- rorisite (CaClF): PBE crystal density 2.95 g cm⁻³, signed distance to the hull of all other phases (positive above) 9 meV atom⁻¹, cohesion energy 4.67 eV/atom
- Zr₄Ru₇As₆ (zirconium ruthenium arsenide) (space group Im-3m, No. 229): PBE crystal density 9.25 g cm⁻³, signed distance to the hull of all other phases (positive above) -10 meV atom⁻¹, cohesion energy 5.97 eV/atom, DOS at the Fermi level 0.52 per eV per atom